DFT results

Task: estimate the r2SCAN result for BeCs4AsP [R3m].
Answer: volume 42.2 Å³ per atom

Q: What does MACE-MPA-0 (machine-learned potential) give for NiHgC4N4S4 [I-4]?
A: The volume is 23.3 Å³ per atom.